crystal & space group & system & method & result \\
\hline
wurtzite GaN & P63mc & K on Ga's site, charge -1, spin 1/2, about Cs symmetry, nucleus: Ga with 4 N at 1.93 to 1.96 Å, 1.96 Å from the atom with the most spin & HSE06 & quadrupole coupling eQVzz/h of ⁶⁹Ga 21.2 MHz; field-gradient asymmetry η 0.12; net spin on the atom (in its Voronoi cell) -0.004 electrons; net s spin on the atom (in its PAW sphere) -0.005 electrons; net p spin on the atom (in its PAW sphere) -0.012 electrons; net d spin on the atom (in its PAW sphere) 0.009 electrons \\
beta-gallium sesquioxide & C2/m, monoclinic & W substituting for Ga, charge 0, spin 3/2, on the Ga site with 6 O at a mean 2.00 Å, about Cs symmetry, nucleus: Ga with 4 O at 1.83 to 1.86 Å, 3.36 Å from the atom with the most spin, mean of 2 alike & PBEsol on HSE06 geometries & quadrupole coupling eQVzz/h of ⁶⁹Ga 14.2 MHz; net spin on the atom (in its Voronoi cell) 0.011 electrons \\